First-principles data

Within rev-vdW-DF2, AlBN2 [P-6m2] (remark: doubtful: two programs disagree under rev-vdW-DF2) is found to have an average volume per atom of 12.4 A^3/atom.